{"formula": "Ag2 Al1 Ba4 Zn1", "sg": "C2", "xc": "optPBE-vdW", "remark": "doubtful: it includes the strain energy of another functional's geometry", "relative energy taking the Pmm2 atomic ordering with 50% unlike-species pairs as zero [meV atom⁻¹]": -6.747}